Computed values

When WNiP2 (Pmn21, #31) is calculated with r2SCAN, the density is 9.27 g/cm³, the energy above competing phases is 96 meV/atom, the cohesive energy is 5.26 eV/atom and the states at Fermi level is 0.16 per eV per atom.

We ran r2SCAN on Ba4Ti2Nb4O13 (I4/mmm, #139) (without spin polarization) and found that its density is 6.38 g/cm³, its cohesive energy is 6.49 eV/atom and its states at Fermi level is 0.149 per eV per atom.

When KLa2InO5 (I4/mcm) is calculated with r2SCAN, the density is 5.77 g/cm³, the energy above competing phases is 115 meV/atom and the cohesive energy is 5.55 eV/atom.

When Cs2RuRh3Sb4 (Cm) is calculated with r2SCAN+rVV10, the density is 6.99 g/cm³, the energy above competing phases is 3 meV/atom, the cohesive energy is 4.17 eV/atom and the states at Fermi level is 0.23 per eV per atom.

When Pm4C2O (R-3m, #166) is calculated with rev-vdW-DF2, the density is 7.20 g/cm³, the energy above competing phases is 0 meV/atom and the states at Fermi level is 0.38 per eV per atom.

When PtIn (P6/mmm) is calculated with r2SCAN, the density is 12.54 g/cm³, the energy above competing phases is 20 meV/atom, the cohesive energy is 4.65 eV/atom and the states at Fermi level is 0.24 per eV per atom.

When cubic AlP is calculated with r2SCAN+rVV10, the density is 2.36 g/cm³, the energy above competing phases is -562 meV/atom and the cohesive energy is 4.39 eV/atom. In experiments on AlP (F-43m), the density is 2.4 g/cm³ (cubic, 300 K) and the cohesive energy is 197.6 kcal/mol (atomization energy per formula unit).

We ran r2SCAN+rVV10 on KYSiS4 (P21) and found that its density is 2.79 g/cm³, its energy above competing phases is -40 meV/atom and its cohesive energy is 4.86 eV/atom.

When La4CuAlAs2F2 (P63/mmc, #194) is calculated with r2SCAN, the density is 5.77 g/cm³, the cohesive energy is 5.08 eV/atom and the states at Fermi level is 0.706 per eV per atom.

We ran r2SCAN+rVV10 on Pr2NiSb2 (I-42d, #122) and found that its density is 7.18 g/cm³, its energy above competing phases is 18 meV/atom and its states at Fermi level is 0.15 per eV per atom.

We ran r2SCAN+rVV10 on Nb2BC (Cmcm, #63) and found that its density is 7.56 g/cm³, its energy above competing phases is 34 meV/atom, its cohesive energy is 7.64 eV/atom and its states at Fermi level is 0.34 per eV per atom.

We ran r2SCAN+rVV10 on Cu2ReBr6 (P21/c, #14) and found that its density is 5.92 g/cm³, its energy above competing phases is 56 meV/atom and its cohesive energy is 3.16 eV/atom.

When ScSn3 (Cmcm, #63) is calculated with r2SCAN, the density is 6.73 g/cm³, the energy above competing phases is 27 meV/atom and the states at Fermi level is 0.38 per eV per atom.

We ran r2SCAN on Cu5Si (C2/m, #12) and found that its density is 8.27 g/cm³, its energy above competing phases is 39 meV/atom and its cohesive energy is 4.05 eV/atom. In the lab, Cu5Si (γ, β-Mn type, P4132) shows a density of 7.94 g/cm³.

We ran r2SCAN+rVV10 on YGa6Sb3Se6 (P63mc, #186) and found that its density is 4.99 g/cm³, its energy above competing phases is 55 meV/atom and its cohesive energy is 3.65 eV/atom.

We ran r2SCAN on Sr6Pb2O (Fm-3m, #225) and found that its density is 5.34 g/cm³, its energy above competing phases is 70 meV/atom and its cohesive energy is 3.23 eV/atom.